First-principles data

compound, symmetry, case, method, remark, result
V2AlC, P63/mmc, In migration by the interstitial mechanism, RPBE on r²SCAN geometries, not checked against measurements, "migration barrier (within the (001) plane) 0.99 eV; upper bound on the migration barrier (in all three dimensions) 8.18 eV; solution energy at the highest saddle (against bulk In) 5.29 eV; energy of the true interstitial above the lowest form, where it takes a host atom's site 0.95 eV; migration barrier as a true interstitial, never resting on a host atom's site 7.46 eV"
HfC, Fm-3m, "Al migration by the vacancy mechanism, on Hf's site, paired with a vacancy of Hf", r2SCAN meta-GGA, not checked against measurements; a lower path may be missing; activation energies built on it missed their lab check, migration barrier (in all three dimensions) 5.02 eV; top of the highest hop in which the guest moves (above the lowest guest-vacancy pair) 3.54 eV
diffusion of the pair of substitutional Mo and a vacancy on Ti sites along the (131) twin boundary in C54 TiSi2, -, axes ordered a < b < c, RPBE, not checked against measurements; a path might leave an antisite behind; a lower path may exist, migration barrier (along [10-1]) 4.35 eV
zinc-blende AlAs, F-43m, "Ag migration by the interstitial mechanism, path: the lowest for long-range travel, charge +1", HSE06 hybrid DFT, not checked against measurements, migration barrier 0.33 eV